DFT results

TmCsS2 (R-3m), +1% equibiaxial strain in (0001) by SevenNet-l3i5 (machine-learned potential) -> mean atomic volume 29.1 Å³/atom
ZnRh4Zr2Sc (R-3m), +1.5% equibiaxial strain in (11-20) by r2SCAN -> mean atomic volume 16.5 Å³/atom